r2SCAN ΔSCF on r2SCAN+rVV10 geometries gives a surface Hf atom (bonded to 7 O, and to F of the adsorbate; 4.5 Å below the adsorbate-free surface's top heavy atom) beside reacted ClF3 (split into ClF2 (on Hf) and F (on Hf)) on amorphous HfO2 with 6.7 F atoms/nm² (coverage 0.84 × 10¹⁴ cm⁻²) (remark: its lab check passed, but had no case like this; one small patch, and a learned potential made the glass; the surface is metastable, as it has a lower form; its calibration, in a metal, may not carry over; other products may be lower; less sure for a transition metal in a compound) a Hf 4f7/2 BE (vs. E_vac of the adsorbate-free surface, one-point calibration to experiment) of 22.03 eV.